Simulation summary

1. bare Mo(110), surface Mo atom (bonded to 10 Mo, and to S of the adsorbate; level with the adsorbate-free surface's top heavy atom; one of 2 alike) beside reacted BuSH (split into C4H9S (on Mo) and H (on Mo)), coverage 0.89 per nm²: r2SCAN+rVV10 (remark: other products may be lower) shortest bond length Mo-Mo 2.68 Å, longest bond length Mo-Mo 3.22 Å, bond length Mo-S (to the adsorbate) 2.41 Å